HSE predicts that Gd substituting for Nb in NbS (P3m1) (1 in 18) has a substitution energy of -1.0 eV.
PET-OMAD-S (machine-learned potential) predicts that N substituting for B in SrPt2B (P3212) (1 in 9) has a substitution energy of 1.6 eV.
MACE-MPA-0 (machine-learned potential) gives Sb substituting for Sn in Mg2Sn2GeO8 (C2/m) (on 1 of 4 sublattice sites) a substitution energy of 0.9 eV.
MACE-MPA-0 (machine-learned potential) gives Ta substituting for Ag in chalcopyrite AgInS2 (on 1 of 10 sublattice sites) a substitution energy of 1.2 eV.
r2SCAN+SOC gives Mg substituting for Al in Cr3Si-type Mo3Al (on 1 of 8 sublattice sites) a substitution energy of 2.0 eV.
SevenNet-0 (machine-learned potential) gives Ti substituting for Y (17-fold site) in Y3Ag3Ga8 (C2/m) (on 1 of 6 sublattice sites) a substitution energy of 1.5 eV.
AM05 gives K substituting for Ag (8-fold site) in Ag2CuAsO4 (P1) (on 1 of 10 sublattice sites) (remark: doubtful: it includes the strain energy of another functional's geometry) a substitution energy of -3.1 eV.
vdW-DF2 gives Ca substituting for In in D019 Ti3In (P63/mmc) (1 in 6) (remark: doubtful: it includes the strain energy of another functional's geometry) a substitution energy of 1.8 eV.
r²SCAN gives Ta substituting for Al in Pt2CuAl (P4/mmm) (on 1 of 8 sublattice sites) a substitution energy of 0.9 eV.
HSE predicts that Ag substituting for Pt in PtPd3P (C2/m) (on 1 of 6 sublattice sites) has a substitution energy of 0.7 eV.
r2SCAN+rVV10 gives As substituting for Ti in 1T-TiSe2 (P-3m1) (on 1 of 9 sublattice sites) a substitution energy of 4.0 eV.
r2SCAN+D3(BJ)-ATM gives Sn substituting for S (site 1 of 2) in 4H-ZnS (P63mc) (on 1 of 16 sublattice sites) a substitution energy of 4.9 eV.
PET-OMAD-S (machine-learned potential) gives In substituting for Ti in ZrTiSeTe3 (Pm) (1 in 4) (remark: doubtful: it includes the strain energy of another functional's geometry) a substitution energy of 2.2 eV.
DFT-LDA gives Cd substituting for Al (site 3 of 3) in In2Al5Sb7 (I-4m2) (on 1 of 10 sublattice sites) (remark: doubtful: it includes the strain energy of another functional's geometry) a substitution energy of 0.7 eV.
GGA-PBEsol gives Hf substituting for Co (site 1 of 2) in C14 TaCo2 (P63/mmc) (1 in 24) a substitution energy of 0.7 eV.
MACE-MPA-0 (machine-learned potential) gives Zr substituting for Sc (8-fold site) in Sc5Ge3 (P63/mcm) (on 1 of 20 sublattice sites) a substitution energy of 0.2 eV.